VTiGe2 [Pmm2] (+2.25% [001]/[010] shear strain) was studied in SevenNet-0 (machine-learned potential) (remark: doubtful: it relaxed to a cell whose proportions differ from the given one's by over 8%), where its E(ε) − E(0) equals 2.041 meV atom⁻¹ and its τ_shear equals 1.799 GPa.